First-principles data

structurally amorphous W₅₄B₃₆N₁₀, structure obtained by quenching the liquid
functional: GGA-PBEsol
remark: some light atoms bonded to each other; a learned potential made the glass
minimum N–N interatomic distance: 2.45 Å
shortest N–B nearest-neighbor distance: 1.49 Å
shortest N–W nearest-neighbor distance: 1.92 Å
minimum B–B interatomic distance: 1.64 Å
shortest B–W nearest-neighbor distance: 2.09 Å
minimum W–W interatomic distance: 2.54 Å